Simulation summary

DFT-PBE predicts that the point defect $\mathrm{N_{O}}$ in N-phase sodium niobate (1 in 18) has a net magnetic moment of the simulation cell (spin only) of 1 Bohr magnetons. DFT (LDA) gives the point defect $\mathrm{Hf_{W}}$ in WMo$_{2}$C$_{3}$ [P$\bar{6}$m2, no. 187] (1 in 4) a density of states within about 0.4 eV of the Fermi energy of 0.287 states/eV per atom. SevenNet-l3i5+D3(BJ) (machine-learned potential) predicts that As substituting for Se (site 1 of 2) in InGa3Se2S2 [P3m1] (1 in 8) has a substitutional energy of 1.3 eV. HSE06@PBE gives the (100) surface of rutile SnO2 [P42/mnm] (9.5 Å film) an EA of 6.2 eV. Experiment gives SnO2 (P42/mnm) an electron affinity of 4.9 eV. vdW-DF-cx gives LaYO$_{2}$H$_{2}$ [P4/nmm, no. 129] (remark: doubtful) a hole eff. mass (directional harmonic avg.) of 0.817 m_0. DFT (r2SCAN) predicts that the point defect $\mathrm{In_{Au}}$ in ScAuSi [P$\bar{6}$m2, no. 187] (1 in 8) has a substitutional energy of 2.1 eV. DFT-PBE gives tetragonal hafnium oxide (under -3% of biaxial strain in the (001) plane) a calculated widest gap in the density of states around E$_{F}$ of 4.781 eV and a calculated highest occupied to lowest unoccupied eigenvalue gap of 4.781 eV. As measured, unstrained HfO2 (monoclinic, P21/c) has a band gap of 5.8 eV. SCAN gives CuAgTi$_{3}$TeP$_{6}$O$_{24}$ [R3, no. 146] (remark: doubtful: it includes the strain energy of another functional's geometry) an enthalpy of formation of -2.4 eV atom⁻¹. DFT-PBEsol predicts that Hf2SnGeO8 [Immm] has a m$_{e}$* of 0.32 m_0. PET-MAD-S 1.6 (machine-learned potential) predicts that IrPtGe$_{2}$ [Pmc2$_{1}$, no. 26] has an enthalpy of formation of -0.4 eV atom⁻¹. DFT-PBEsol predicts that Li$_{2}$BaMgAsPO$_{8}$ [P3, no. 143] (remark: doubtful) has a hole eff. mass (directional harmonic avg.) of 3.304 m_0. vdW-DF-C09 predicts that a (0001)-oriented surface of A-type lutetium oxide [P$\bar{3}$m1, no. 164] (11.4 Å film) has a valence band maximum below the vacuum level of 6.5 eV. DFT-PBEsol predicts that a (010)-oriented surface of Sn$_{2}$Sb$_{2}$SeTe$_{4}$ [Cm, no. 8] (12.2 Å film) has an EA of 4.1 eV. hybrid DFT (HSE06) gives a (11$\bar{2}$0)-oriented surface of Al$_{3}$P$_{2}$As [P3m1, no. 156] (7.8 Å film) a calculated E$_{gap}$ of 2.0 eV. hybrid DFT (HSE06) predicts that the point defect $\mathrm{Va_{In}}^{×}$ (site 3 of 3) in In$_{3}$GaAl$_{2}$N$_{6}$ [P1, no. 1] (24-atom cell) has a calculated widest gap in the density of states around E$_{F}$ of 1.121 eV, a calculated highest occupied to lowest unoccupied eigenvalue gap of 1.121 eV, a net magnetic moment of the simulation cell (spin only) of 3 Bohr magnetons and a largest local spin magnetic moment μ$_{spin}$ of 0.568 Bohr magnetons. optB86b-vdW gives Si$_{5}$C$_{3}$Ge$_{2}$ [Imm2, no. 44] a density of states within about 0.4 eV of the Fermi energy of 0.154 states/eV per atom. PET-OMAD-S+D3(BJ) (machine-learned potential) predicts that a nanosheet of Bi$_{2}$Sb$_{4}$Te$_{9}$ [C2/m, no. 12] (2 layers) has a cleavage energy of 0.8 J/m^2. DFT-PBEsol predicts that HfMoN$_{2}$ [P$\bar{6}$m2, no. 187] has a bulk elastic modulus of 312 GPa. hybrid DFT (HSE06) gives the point defect $\mathrm{W_{Te}}^{×}$ (site 5 of 7) in WMo$_{3}$SeTe$_{7}$ [P3m1, no. 156] (36-atom cell) a calculated widest gap in the density of states around E$_{F}$ of 0.372 eV and a calculated highest occupied to lowest unoccupied eigenvalue gap of 0.000 eV. rev-vdW-DF2 gives a nanosheet of SnBiSbTe$_{4}$ [R3m, no. 160] (1 layer) a valence band maximum below the vacuum level of 5.2 eV. DFT-PBEsol gives WSiC$_{2}$ [P3m1, no. 156] a density of states within about 0.2 eV of the Fermi energy of 0.269 states/eV per atom and a mean carrier speed at the Fermi energy of 4.595 10⁵ m/s. SevenNet-0 (machine-learned potential) predicts that a (001)-oriented surface of MnFeGaAs [P2$_{1}$, no. 4] (4.7 Å film) has a surface energy per unit area of 0.8 J/m^2. PBE+D3(BJ) gives Pt4TeSSe6 [Pm] a density of states within about 0.4 eV of the Fermi energy of 0.269 states/eV per atom and a Pt$_{2}$SSe$_{3}$–Pt$_{2}$TeSe$_{3}$ mixing energy (P2/m endmembers as reference) of 4.058 meV atom⁻¹. DFT-PBEsol gives the point defect $\mathrm{Ag_{Ti}}$ in TiSi$_{2}$O$_{6}$ [C2, no. 5] (1 in 4) a ⟨d⟩ from the doped site to its 4 NNs of 1.959 angstrom and a ΔV/V (per-atom volumes) of -1.273 %.